{"formula": "vacuum-separated HfO2 (101) slab containing 8 cation planes and constructed from the non-centrosymmetric orthorhombic structure (space group Pca2_1)", "case": "unpassivated film, in-plane lattice biaxially strained by -3%, c is the polar axis, surface names follow its pre-relaxation polarization", "xc": "r2SCAN+rVV10", "remark": "not checked against measurements; the film left that phase as it relaxed, and what it became depends on the search", "mean bond length in cation plane 1 from the P+ surface [angstrom]": 2.052, "mean bond length in cation plane 2 from the P+ surface [angstrom]": 2.099, "mean bond length in cation plane 3 from the P+ surface [angstrom]": 2.107, "mean bond length in cation plane 4 from the P+ surface [angstrom]": 2.106, "mean bond length in cation plane 5 from the P+ surface [angstrom]": 2.105, "mean bond length in cation plane 6 from the P+ surface [angstrom]": 2.107}